DFT results

Crystal  Space group  Theory  Remark  Lattice thermal conductivity along the a axis at 300 K from the Boltzmann transport equation with HSE06 [W/(m K)]  Phononic thermal conductivity κph parallel to the crystallographic b axis at 300 K from the BTE at the HSE06 level [W/(m K)]  c-axis κl at T = 300 K obtained by solving the BTE at the HSE06 level [W/(m K)]  HSE06-BTE average κ_lat at 300 K with no isotope scattering [W/(m K)]  Lattice thermal conductivity along the most conductive direction at 300 K from the Boltzmann transport equation with HSE06 [W/(m K)]
LiSnP  R-3m  HSE  without scattering by electrons; metallic, and in good metals electrons carry most of the heat; the lattice part leaves out scattering by electrons, so may be too high  3.94  3.94  2.66  3.59  3.94